fcc tin(111) slab, 10.9 Å thick by DFT (PBEsol) => surface formation energy 0.39 J/m²; vs measured: Sn (I41/amd): mean surface energy = 0.673 J/m² (at melting point, in vacuum, zero creep)